{"formula": "tetragonal Hf3S8Sn", "sg": "I-42m", "xc": "LDA", "remark": "doubtful: it includes the strain energy of another functional's geometry", "formation energy [eV/atom]": -1.27}
{"formula": "Cd2SSe", "sg": "P4/mmm", "xc": "LDA", "formation energy [eV/atom]": -0.51}
{"formula": "hexagonal ordered Sn0.5Ge0.5", "sg": "P63/mmc", "xc": "r2SCAN+rVV10", "remark": "doubtful: it includes the strain energy of another functional's geometry", "formation energy [eV/atom]": 0.26}
{"formula": "rhombohedral ordered CoSi0.25Ge0.75", "sg": "R3", "xc": "MACE-MPA-0 (machine-learned potential)", "formation energy [eV/atom]": -0.29}
{"formula": "monoclinic Mg4Sb4SrYb", "sg": "P2/m", "xc": "PET-OMat-S (machine-learned potential)", "formation energy [eV/atom]": -0.61}
{"formula": "trigonal ordered In0.5Ga0.5N", "sg": "P3m1", "case": "P3m1 order with 12% unlike pairs", "xc": "PET-OMat-S (machine-learned potential)", "formation energy [eV/atom]": -0.17}
{"formula": "orthorhombic CrO4W", "sg": "Immm", "xc": "LDA", "remark": "doubtful: it includes the strain energy of another functional's geometry", "formation energy [eV/atom]": -2.42}
{"formula": "tetragonal ordered GeZr0.5Ti0.5O3", "sg": "P4/mmm", "xc": "r²SCAN", "remark": "doubtful: it includes the strain energy of another functional's geometry", "formation energy [eV/atom]": -2.14}
{"formula": "Mn5CdSe", "sg": "P4/mmm", "xc": "r²SCAN", "remark": "doubtful: it includes the strain energy of another functional's geometry", "formation energy [eV/atom]": 0.11}
{"formula": "OsPt2", "sg": "Immm", "xc": "PET-OMat-S (machine-learned potential)", "formation energy [eV/atom]": 0.13}
{"formula": "tetragonal O3RuSr", "sg": "I4/mcm", "xc": "PBE", "formation energy [eV/atom]": -1.81}
{"formula": "Ga2TeSe", "sg": "R3m", "xc": "PBE+D3(BJ)", "formation energy [eV/atom]": -0.42}
{"formula": "hexagonal Cl3La2Mn2N3", "sg": "P-6m2", "xc": "PBE", "formation energy [eV/atom]": -0.86}
{"formula": "Mg2Cd4Se3Te3", "sg": "P3m1", "xc": "PBEsol", "formation energy [eV/atom]": -0.63}
{"formula": "trigonal ordered Sn0.25Ge0.625Si0.125", "sg": "P3m1", "xc": "RPBE", "remark": "doubtful: it includes the strain energy of another functional's geometry", "formation energy [eV/atom]": 0.11}
{"formula": "trigonal ordered WTiSe0.5Te3.5", "sg": "P3m1", "xc": "PET-OMat-S (machine-learned potential)", "remark": "doubtful: it includes the strain energy of another functional's geometry", "formation energy [eV/atom]": -0.36}
{"formula": "tetragonal CsMn2P2", "sg": "I4/mmm", "xc": "LDA", "remark": "doubtful: the run may have ended in a false, metastable or unconverged electronic or spin state", "formation energy [eV/atom]": -0.52}
{"formula": "KMo2S6", "sg": "Fd-3m", "xc": "PBE", "formation energy [eV/atom]": -0.38}
{"formula": "trigonal ordered Mg0.5Zn0.5O", "sg": "P3m1", "xc": "MACE-MPA-0 (machine-learned potential)", "formation energy [eV/atom]": -2.17}
{"formula": "B1 AlSb", "observed": "AlSb (zincblende, F-43m): formation enthalpy -50.2 kJ/mol (300 K)", "xc": "SevenNet-0 (machine-learned potential)", "formation energy [eV/atom]": -0.01}
{"formula": "tetragonal AuCu4Ga4Ni", "sg": "P4mm", "xc": "PBEsol", "formation energy [eV/atom]": -0.05}
{"formula": "tetragonal ordered Ta0.5Nb0.5Se4", "sg": "P422", "xc": "LAK", "formation energy [eV/atom]": -0.47}
{"formula": "CoPt2Ni", "sg": "Cmmm", "xc": "PET-OMat-S (machine-learned potential)", "formation energy [eV/atom]": -0.09}
{"formula": "orthorhombic AlAsBiP", "sg": "Pmm2", "xc": "SevenNet-0 (machine-learned potential)", "formation energy [eV/atom]": -0.17}
{"formula": "rhombohedral Fe2IP", "sg": "R-3m", "xc": "PBE", "formation energy [eV/atom]": 0.03}
{"formula": "B2 TiZn", "xc": "SevenNet-0 (machine-learned potential)", "formation energy [eV/atom]": -0.23}
{"formula": "A15 GeTa3", "xc": "optB88-vdW", "remark": "doubtful: it includes the strain energy of another functional's geometry", "formation energy [eV/atom]": -0.08}
{"formula": "rhombohedral Hf3La4O12", "sg": "R-3", "xc": "PBE", "formation energy [eV/atom]": -3.54}
{"formula": "cubic Al2Y", "sg": "Fd-3m", "observed": "formation enthalpy -151 kJ/mol, or -0.523 eV/atom (298 K)", "xc": "SCAN", "remark": "doubtful: it includes the strain energy of another functional's geometry", "formation energy [eV/atom]": -0.58}
{"formula": "cubic FeMn", "sg": "Pm-3m", "xc": "PET-OMat-S (machine-learned potential)", "formation energy [eV/atom]": 0.08}
{"formula": "trigonal CdIn2O6Sn", "sg": "P-3m1", "xc": "PBEsol+D3(BJ)", "remark": "doubtful: it includes the strain energy of another functional's geometry", "formation energy [eV/atom]": -1.44}
{"formula": "monoclinic F3N3Sb4", "sg": "C2/m", "xc": "r²SCAN", "remark": "doubtful: it includes the strain energy of another functional's geometry", "formation energy [eV/atom]": -0.63}